At the r2SCAN level, monoclinic ZnNa<sub>3</sub>B<sub>5</sub>O<sub>10</sub> (P2<sub>1</sub>/c) shows an electron effective mass m<sub>n</sub>* (density of states) of 0.56 m0, an effective density of states for electrons at T = 300 K of 1.1e+19 cm⁻³, an energy separation to the next conduction band of 0.24 eV, a hole effective mass of 8.6 m0, a valence band DOS mass of 10 m0 and an effective DOS N<sub>v</sub> (T = 300 K) of 8.1e+20 cm⁻³.

According to r2SCAN+U+rVV10, tetragonal MnTl<sub>2</sub>NaCl<sub>6</sub> (I4/m) has an electron effective mass m<sub>n</sub>* (density of states) of 3.2 m0, an effective density of states for electrons at T = 300 K of 1.4e+20 cm⁻³, a splitting between the lowest CB and the next like-spin CB of 3.46 eV, a ΔE from CBM to opposite-spin CBM of 2.46 eV, a hole effective mass of 2.7 m0 and a valence band DOS mass of 2.2 m0.